DFT results

compound & symmetry & system & functional & root-mean-square displacement of Mo along one axis at 298 K by r2SCAN [Å] \\
\hline
MoTi4C5 & R-3m & element: Mo & r2SCAN, harmonic & 0.061 \\